Computed values

AlMnSr2O5 (Ima2), share: 20; HSE06 with 20% exact exchange; band gap by HSE06 with 20% exact exchange: 2.41 eV